crystal  symmetry  system  functional  εzz (z normal to the (0001) plane) [%]
Ga3AlN4  P3m1  +1% biaxial strain in the (0001) plane  LDA  -0.499
ordered Zr2In0.5Al0.5N  P-6m2  +1% equibiaxial strain in (0001)  PBEsol  -0.797
Hf2V  P-3m1  -1% equibiaxial strain in (0001)  PBE  0.864
ordered Sn0.1Si0.4Ge0.5  R3m  +1% equibiaxial strain in (0001)  PBEsol  -0.446
CsTaS3  P6_3mc  -2% equibiaxial strain in (0001)  r2SCAN  0.220
Ti8Al4CN3  P-3m1  -1% equibiaxial strain in (0001)  r2SCAN  0.597
Cr2Nb2C3Si  P3m1  -1% biaxial strain in the (0001) plane  LDA  0.996
Zr2NCl  P-6m2  -1.2% equibiaxial strain in (0001)  PBE  0.507
Ta2W2MoN5  P3m1  +1.6% biaxial strain in the (0001) plane  PBEsol  -0.925
TiMoN2  P-3m1  +1% equibiaxial strain in (0001)  PBE  -0.460
PbGeSe3  P3m1  +3% equibiaxial strain in (0001)  rVV10  -3.236
HfZrNbN3  P3m1  +0.8% equibiaxial strain in (0001)  r2SCAN  -0.722